Calculated properties

| Compound | System | Theory | Remark | Result |
|---|---|---|---|---|
| amorphous Al2O3 with 7.2 OH/nm² | reaction [C5H5N]* + MoO2Cl2 → [C5H5N]·MoO2Cl2 at a full inhibitor layer of pyridine (bound by pyridine → pyridine*; 0.9 per nm²), 1.11 nm² supercell | rev-vdW-DF2//r2SCAN+rVV10 | not checked against measurements; one patch of a glass that a learned potential made; the slab has a lower form | transition-state level, with the zero of energy at the separated reactants 0.08 eV; E_a from the adsorbed state 1.56 eV; E(adsorbed products) − E(separated reactants) -0.40 eV; reaction energy to the fully separated products, referenced to the separated reactants 0.56 eV |
| Ru(0001) (clean surface) | reaction [C2H3O2]* + Ru(chd)(CO)3 → [C2H3O2]Ru(chd)(CO)2* + CO (Ru(chd)(CO)3 = tricarbonyl(1,3-cyclohexadiene)ruthenium) at a full inhibitor layer of acetic acid (bound by AcOH → C2H3O2* + ½ H2; 7.6 per nm²), 1.57 nm² supercell | optB88-vdW//r2SCAN+rVV10 | not checked against measurements; an unconfirmed saddle | transition-state level, with the zero of energy at the separated reactants 1.70 eV; E_a from the adsorbed state 2.29 eV |
| amorphous HfO2 with 6.7 OH/nm² | reaction [C4H7O2]* + HfCp(NMe2)3 → NMe2* + [C4H7O2]Hf(C5H5)(NMe2)2* (HfCp(NMe2)3 = (cyclopentadienyl)tris(dimethylamido)hafnium) at a full inhibitor layer of butanoic acid (bound by nPrCOOH + OH* → C4H7O2* + H2O; 5.0 per nm²), less one molecule per cell,, 1.19 nm² supercell | rev-vdW-DF2//r2SCAN+rVV10 | not checked against measurements; from a constrained structure, not a true saddle; one patch of a glass that a learned potential made | transition-state level, with the zero of energy at the separated reactants 3.55 eV; E_a from the adsorbed state 4.35 eV |
| amorphous SiO2 with 4.1 OH/nm² | reaction [C2H3O2]* + Zr(NMe2)4 → NMe2* + [C2H3O2]Zr(NMe2)3 (Zr(NMe2)4 = tetrakis(dimethylamido)zirconium) at a full inhibitor layer of acetic acid (bound by AcOH + OH* → C2H3O2* + H2O; 3.4 per nm²), 1.45 nm² supercell | HSE06-D3(BJ)//r2SCAN+rVV10 | not checked against measurements; from a constrained structure, not a true saddle; one patch of a glass that a learned potential made; the slab has a lower form | transition-state level, with the zero of energy at the separated reactants -0.60 eV; E_a from the adsorbed state 0.40 eV |
| NH2/NH-terminated amorphous Si3N4 (4.3 NH2/nm², 4.3 NH/nm²) | reaction N-H* + HfCpCl3 → N-Hf(C5H5)Cl2* + HCl (HfCpCl3 = trichloro(cyclopentadienyl)hafnium) at a full inhibitor layer of acetic acid (bound by AcOH + NH2* → C2H3O2* + NH3; 4.3 per nm²), less one molecule per cell,, 1.16 nm² supercell | rev-vdW-DF2//r2SCAN+rVV10 | not checked against measurements; its edge-sharing tetrahedra may be unusually reactive; one patch of a glass that a learned potential made; the slab has a lower form | transition-state level, with the zero of energy at the separated reactants 0.41 eV; E_a from the adsorbed state 1.59 eV; ΔE_TS, inhibited minus uninhibited surface, each at its best site 0.91 eV; E(adsorbed products) − E(separated reactants) 0.41 eV; reaction energy to the fully separated products, referenced to the separated reactants 0.10 eV |
| bare W(110) | reaction [C2H5O]* + HfI4 → I* + [C2H5O]HfI3 at a full inhibitor layer of ethanol (bound by EtOH → C2H5O* + ½ H2; 6.7 per nm²), less one molecule per cell,, 1.48 nm² cell | r2SCAN+rVV10 | not checked against measurements; a lower path may exist; from a constrained structure, not a true saddle; the reference layer relaxed to a lower form; the top may be a constrained point on the way into the layer | transition-state level, with the zero of energy at the separated reactants 1.05 eV |